Simulation summary

Ta5W11 in No. 6 / r2SCAN with the coupling to phonons / γ (r2SCAN) 16.15 mJ/(mol K²)
Zr2Mo2C3 in No. 166 / r2SCAN with the coupling to phonons / γ (r2SCAN) 12.82 mJ/(mol K²)
Sm4IrTl in No. 216 / r2SCAN with the coupling to phonons / γ (r2SCAN) 16.89 mJ/(mol K²)
Sc4AsS3 in No. 139 / r2SCAN with the coupling to phonons / γ (r2SCAN) 13.16 mJ/(mol K²)
Y3Ge5 in Fdd2 / r2SCAN with the coupling to phonons / γ (r2SCAN) 13.85 mJ/(mol K²)
SrZn5 in No. 191 / r2SCAN with the coupling to phonons / γ (r2SCAN) 7.12 mJ/(mol K²)
Y3As2Se in No. 71 / r2SCAN with the coupling to phonons / γ (r2SCAN) 4.37 mJ/(mol K²)
ThPtGa in No. 189 / r2SCAN with the coupling to phonons / γ (r2SCAN) 3.66 mJ/(mol K²)
Pt7In in No. 225 / r2SCAN with the coupling to phonons / γ (r2SCAN) 35.12 mJ/(mol K²)
Zr8C3N4 in C2/m / r2SCAN with the coupling to phonons / γ (r2SCAN) 7.99 mJ/(mol K²)
La2InGe2 in No. 127 / r2SCAN with the coupling to phonons / γ (r2SCAN) 8.40 mJ/(mol K²)
Ba2Pt in R-3m / r2SCAN with the coupling to phonons / γ (r2SCAN) 3.70 mJ/(mol K²)